First-principles data

Compound	Symmetry	Theory	Result
Al8As7N	F-43m	PET-OMat-S (machine-learned potential)	AlAs–AlN mixing energy (F-43m endmembers as reference) 142.3 meV per atom
Al8AsN7	F-43m	PET-OMat-S (machine-learned potential)	AlAs–AlN mixing energy (F-43m endmembers as reference) 253.5 meV per atom; polycrystalline Poisson's ratio ν (Hill average) 0.255; calculated Vickers hardness (empirical relation) 14.19 GPa; polycrystalline longitudinal elastic wave velocity v_l 9.220 km s⁻¹; polycrystalline shear wave velocity 5.289 km s⁻¹; Debye temperature from elastic constants 763.8 K